Computed values

reaction Si2H6* → 2 SiH3* on Si-terminated PtSi(011) (axes b < a < c) precovered with 17.7 Pt per nm², in-plane cell area 1.58 nm²
functional: rev-vdW-DF2
remark: this method missed its lab check on clean surfaces' barriers; only an estimate, as no saddle converged; a reactant or product has no intact minimum
energy of the transition state relative to the gas-phase reactant: -0.26 eV

reaction Al(N(CH₃)₂)2(Cp)* → Al(N(CH₃)₂)2* + (Cp)* on Al-terminated NiAl(100)
functional: rev-vdW-DF2
remark: this method missed its lab check
energy of the transition state relative to the gas-phase reactant: -3.21 eV

AlCl₃* → AlCl₂* + Cl* on the Al-terminated Al₃Ta(110) surface with 8.6 CH₃O/nm² preadsorbed, in-plane cell area 1.4 nm²
functional: RPBE//rev-vdW-DF2
remark: the saddle has no imaginary mode on a rigid slab; the surface itself rearranges; counts from the reactant's rearranged layer; the top may be too high, as its layer is in a higher form than the reactant's
energy of the transition state relative to the gas-phase reactant: 3.50 eV

dissociation of adsorbed CH₃CH₂I into adsorbed CH₂CH₂I and H on F-precovered Mo(110) (10.7 F atoms per nm²), in-plane cell area 1.12 nm²
functional: rev-vdW-DF2
remark: this method missed its lab check on clean surfaces' barriers; the layer has a lower arrangement that the search missed; the barrier may be too high, as the path starts above the reactants' lowest state; the layer rearranges into a higher form than its reference, and a lower one may exist; any barrier to entering the layer is left out
energy of the transition state relative to the gas-phase reactant: -0.05 eV

the reaction SiH3Cl* → SiH3* + Cl* on Ni/Si-terminated NiSi(111) precovered with 1.9 Me-amd per nm², 1.54 nm² cell, Me-amd: N,N'-dimethylacetamidinate
functional: r2SCAN+rVV10//rev-vdW-DF2
remark: the same calculation in rev-vdW-DF2 missed its lab check on clean surfaces' barriers; the saddle has no imaginary mode on a rigid slab; the layer rearranges into a higher form than its reference, and a lower one may exist; the search may have missed a lower arrangement of the layer; a lower path, on which other bonds change too, may exist; the barrier may be too low, as DFT didn't follow the whole path; getting through the layer probably has a higher barrier
energy of the transition state relative to the gas-phase reactant: -0.05 eV

Si₂H₆* dissociating to SiH₃SiH₂* + H* on Co/Si-terminated CoSi(100) at 3.2 Me-amd/nm², 1.56 nm² cell, Me-amd: N,N'-dimethylacetamidinate
functional: optB88-vdW//rev-vdW-DF2
remark: the same calculation in rev-vdW-DF2 missed its lab check on clean surfaces' barriers; the layer has a lower arrangement that the search missed
energy of the transition state relative to the gas-phase reactant: -0.68 eV

bond cleavage in H₂O* to yield OH* and H* on Ru(101̄5) with an acetylacetonate adlayer of 1.8 ligands nm⁻², 1.69 nm² cell, acac: acetylacetonate
functional: rev-vdW-DF2
remark: this method missed its lab check on clean surfaces' barriers; any barrier to entering the layer is left out
energy of the transition state relative to the gas-phase reactant: -0.15 eV

surface reaction Si₂H₆(a) → 2 SiH₃(a) on Si-terminated NbSi₂ (101̄2) precovered with 9.1 Cl per square nanometre, in-plane cell area 1.53 nm²
functional: RPBE//rev-vdW-DF2
remark: the layer has a lower arrangement that the search missed; the surface itself rearranges; counts from the reactant's rearranged layer; the top may be too high, as its layer is in a higher form than the reactant's; the search may have missed a lower arrangement of the layer; may include a further rebuilding of the surface; getting through the layer probably has a higher barrier; only an estimate, as no saddle converged
energy of the transition state relative to the gas-phase reactant: 2.78 eV